{"compound": "MgO2Zn", "space_group": "Pmc21", "system": "Ru_i center, alloy with an ordered atomic arrangement", "method": "HSE06", "minimum Ru–O interatomic distance in charge state +4 [angstrom]": 1.91, "minimum Ru–O interatomic distance in charge state +3 [angstrom]": 2.03, "minimum Ru–O interatomic distance in charge state +2 [angstrom]": 2.15, "minimum Ru–O interatomic distance in charge state 0 [angstrom]": 1.92}